Q: What does r²SCAN ΔSCF give for a metal with a share of the trapped electrons at interstitial H (charge -1; with two electrons trapped on metals) in amorphous In-Ga-Zn oxide (In:Ga:Zn = 2:3:1) (remark: not checked against measurements; a learned potential made the glass; without the cell's charged background, about 0.2 eV higher per unit of positive charge; some sites may ionize in a larger cell; some sites include a lasting rearrangement of the glass; most sites are probably less stable than at charge +1)?
A: The ΔEB(Ga 2p) relative to the Ga average in the defect-free film (mean of 7 sites where the atom is Ga) is -0.64 eV, the minimum Ga 2p core-level shift (CLS) across 7 Ga sites, referenced to the mean Ga binding energy in the defect-free film is -0.84 eV and the shift in Ga 2p core-electron binding energy (ΔCEBE) from the Ga average of the film without defects, maximum of 7 gallium sites is -0.29 eV.

Task: estimate the r²SCAN ΔSCF result for a Ga atom (with a share of the trapped electrons; neighbours O at 1.92, 1.98, 2.00 and 2.05 Å; nearest metal Ga at 2.63 Å; 1.58 Å from the defect) at an O vacancy (charge 0; the missing O was bonded to 3 Ga; nearest metals Ga at 1.5 Å, Ga at 1.6 Å, Ga at 2.5 Å, Ga at 3.3 Å and Ga at 3.3 Å) in non-crystalline Ga2O3 (remark: not checked against measurements; a learned potential made the glass).
Answer: Ga 2p chemical shift in binding energy, referenced to the average of all Ga sites in the defect-free film -0.42 eV

Task: estimate the LAK ΔSCF on r²SCAN geometries result for a Ga atom (neighbours O at 1.82, 1.84, 2.05 and 2.07 Å; H at 1.68 Å; nearest metal Ga at 2.97 Å; 1.68 Å from the defect) at an O vacancy holding one H (charge -1; as H on metal; the missing O was bonded to 3 Ga; nearest metals Ga at 1.8 Å, Ga at 1.9 Å, Ga at 2.2 Å, Ga at 3.3 Å and Ga at 3.9 Å) in indium gallium oxide (amorphous, 1 In per 5 Ga) (remark: not checked against measurements; a learned potential made the glass; metals trap two of the electrons, and in HSE06 such forms are almost never as stable as charge +1; without the cell's charged background, about 0.2 eV higher per unit of positive charge).
Answer: Ga 2p chemical shift in binding energy, referenced to the average of all Ga sites in the defect-free film 0.01 eV

Q: What does r²SCAN ΔSCF give for a Ga atom (neighbours O at 1.85, 1.87 and 1.88 Å; H at 1.54 Å; nearest metal Ga at 3.00 Å; 1.54 Å from the defect) at an O vacancy holding one H (charge -1; as H on metal; the missing O was bonded to 2 In and 1 Ga; nearest metals In at 1.8 Å, In at 2.1 Å, Ga at 2.1 Å, In at 3.7 Å and Ga at 3.7 Å) in indium gallium oxide (amorphous, 1 In per 1 Ga) (remark: not checked against measurements; a learned potential made the glass; metals trap two of the electrons, and in HSE06 such forms are almost never as stable as charge +1; without the cell's charged background, about 0.2 eV higher per unit of positive charge)?
A: The Ga 2p chemical shift in binding energy, referenced to the average of all Ga sites in the defect-free film is -0.35 eV.

Q: What does r²SCAN ΔSCF give for a Ga atom (neighbours O at 1.84, 1.86, 1.86 and 1.87 Å; nearest metal In at 3.01 Å; 2.39 Å from the defect) at interstitial H (charge +1; as a hydroxyl; nearest metals Ga at 2.4 Å, Ga at 2.5 Å, In at 2.7 Å, Ga at 2.8 Å and In at 3.5 Å) in reduced-density amorphous InGaZnO4 (ρ = 5.53 g cm⁻³) (remark: not checked against measurements; a learned potential made the glass; without the cell's charged background, about 0.2 eV higher per unit of positive charge)?
A: The Ga 2p chemical shift in binding energy, referenced to the average of all Ga sites in the defect-free film is 0.39 eV.

Q: What does r²SCAN ΔSCF give for a Ga atom (neighbours O at 1.85, 1.88, 1.91 and 2.01 Å; H at 1.63 Å; nearest metal In at 2.98 Å; 1.63 Å from the defect) at interstitial H (charge -1; as H on metal; nearest metals Ga at 1.6 Å, In at 1.9 Å, Ga at 2.7 Å, Zn at 3.1 Å and Ga at 3.2 Å) in amorphous In-Ga-Zn oxide (In:Ga:Zn = 2:2:1) (remark: not checked against measurements; a learned potential made the glass; usually not the lowest form at this charge; without the cell's charged background, about 0.2 eV higher per unit of positive charge)?
A: The Ga 2p chemical shift in binding energy, referenced to the average of all Ga sites in the defect-free film is -0.44 eV.

Q: What does r²SCAN ΔSCF on HSE06 geometries give for a Ga atom (bonded to 1 H at 1.78 Å and 4 N at 1.98 to 2.02 Å; bonded to the added H; 4.0 Å into the GaN from the interface at the N face (000-1) of GaN) at interstitial H (charge -1; 4.6 Å into the GaN from the interface at the N face (000-1) of GaN) in a stack of SiO2/GaN structure with polar interfaces (remark: atoms' shifts narrowly missed their lab check; one small model of the interface)?
A: The Ga 2p core-level shift (CLS) from the mean binding energy inside the GaN in the absence of the defect is -0.61 eV.

Task: estimate the LAK ΔSCF on r²SCAN geometries result for a Ga atom (neighbours O at 1.82, 1.83 and 1.91 Å; H at 1.60 Å; nearest metal Zn at 2.97 Å; 1.6 Å from the defect) at interstitial H (charge -1; as H on metal; nearest metals Ga at 1.6 Å, Zn at 2.0 Å, Zn at 2.1 Å, Zn at 3.2 Å and Zn at 3.3 Å) in amorphous In-Ga-Zn oxide (In:Ga:Zn = 1:3:6) (remark: not checked against measurements; a learned potential made the glass; usually not the lowest form at this charge; without the cell's charged background, about 0.2 eV higher per unit of positive charge).
Answer: Ga 2p chemical shift in binding energy, referenced to the average of all Ga sites in the defect-free film -0.15 eV

Q: What does r²SCAN ΔSCF give for a Ga atom (neighbours O at 1.80, 1.84, 1.86 and 1.89 Å; nearest metal Ga at 2.84 Å) in In-Ga-Zn oxide (amorphous, 1:3:2 metal atomic ratio) (undefected host, quenched structure no. 3) (remark: not checked against measurements; a learned potential made the glass)?
A: The Ga 2p chemical shift in binding energy, referenced to the average of all Ga sites in the defect-free film is 0.13 eV.

Q: What does r²SCAN ΔSCF on HSE06 geometries give for a Ga atom (bonded to 1 H at 1.59 Å and 3 As at 2.43 to 2.50 Å; 1.2 Å into the In0.5Ga0.5As from the interface) in a stack of Al2O3 on In0.5Ga0.5As(110) (remark: atoms' shifts narrowly missed their lab check; one small model of the interface; the alloy is an ordered stand-in)?
A: The ΔBE(Ga 2p) vs. the In0.5Ga0.5As interior mean is -0.45 eV.

Task: estimate the r²SCAN ΔSCF result for the H_i–H_i complex in gallium arsenide (GaAs) (charge 0, atom: Ga with 4 As at 2.44 to 2.49 Å, 2.3 Å from the defect) (remark: such values missed their lab check, which had only other elements; one k-point can split like atoms by about 0.3 eV).
Answer: ΔEB(Ga 2p) relative to the perfect crystal 0.00 eV, initial-state contribution to the Ga 2p core-level shift relative to the perfect crystal 0.00 eV and screening contribution to the Ga 2p binding-energy shift with respect to the pristine crystal 0.00 eV

Q: What does r²SCAN ΔSCF give for Mg_Ga in gallium nitride (GaN) (charge -1, atom: Ga with 4 N at 1.91 to 1.96 Å, 3.2 Å from the defect) (remark: such values missed their lab check, which had only other elements)?
A: The ΔEB(Ga 2p) relative to the perfect crystal is -0.48 eV, the initial-state contribution to the Ga 2p core-level shift relative to the perfect crystal is -0.49 eV and the screening contribution to the Ga 2p binding-energy shift with respect to the pristine crystal is 0.01 eV.

Task: estimate the LAK ΔSCF on r²SCAN geometries result for a Ga atom (with a share of the trapped electrons; neighbours O at 1.91, 1.98, 2.00 and 2.13 Å; nearest metal Ga at 2.67 Å; 1.66 Å from the defect) at an O vacancy (charge 0; the missing O was bonded to 1 In and 2 Ga; nearest metals Ga at 1.3 Å, Ga at 1.7 Å, In at 2.5 Å, Ga at 3.1 Å and Ga at 3.4 Å) in amorphous In-Ga-Zn oxide (In:Ga:Zn = 1:4:1) (remark: not checked against measurements; a learned potential made the glass).
Answer: Ga 2p chemical shift in binding energy, referenced to the average of all Ga sites in the defect-free film -0.23 eV

Task: estimate the HSE06 ΔSCF on r²SCAN geometries result for a Ga atom (with a share of the trapped electrons; neighbours O at 1.87, 1.87 and 1.98 Å; nearest metal Ga at 2.60 Å; 1.51 Å from the defect) at an O vacancy (charge 0; the missing O was bonded to 2 Ga and 1 Zn; nearest metals Ga at 1.5 Å, Ga at 1.7 Å, Zn at 2.2 Å, Ga at 3.2 Å and Ga at 3.3 Å) in gallium zinc oxide (amorphous, 2 Ga per 1 Zn) (remark: not checked against measurements; a learned potential made the glass).
Answer: Ga 2p chemical shift in binding energy, referenced to the average of all Ga sites in the defect-free film -0.37 eV

Q: What does LAK ΔSCF on r²SCAN geometries give for a Ga atom (neighbours O at 1.80, 1.84, 1.88 and 1.88 Å; nearest metal Zn at 2.83 Å; 2.07 Å from the defect) at an O vacancy (charge +2; the missing O was bonded to 3 In and 1 Ga; nearest metals Ga at 2.1 Å, In at 2.5 Å, In at 2.5 Å, In at 2.7 Å and In at 3.3 Å) in amorphous In-Ga-Zn oxide (In:Ga:Zn = 3:1:1) (remark: not checked against measurements; a learned potential made the glass; without the cell's charged background, about 0.2 eV higher per unit of positive charge)?
A: The Ga 2p chemical shift in binding energy, referenced to the average of all Ga sites in the defect-free film is 0.32 eV.

Task: estimate the HSE06 ΔSCF on r²SCAN geometries result for a metal with a share of the trapped electrons at interstitial H (charge -1; with two electrons trapped on metals) in gallium zinc oxide (amorphous, 5 Ga per 1 Zn) (remark: not checked against measurements; a learned potential made the glass; without the cell's charged background, about 0.2 eV higher per unit of positive charge; some sites may ionize in a larger cell; some sites include a lasting rearrangement of the glass; most sites are probably less stable than at charge +1).
Answer: ΔEB(Ga 2p) relative to the Ga average in the defect-free film (mean of 12 sites where the atom is Ga) -0.61 eV, minimum Ga 2p core-level shift (CLS) across 12 Ga sites, referenced to the mean Ga binding energy in the defect-free film -1.12 eV and shift in Ga 2p core-electron binding energy (ΔCEBE) from the Ga average of the film without defects, maximum of 12 gallium sites 0.05 eV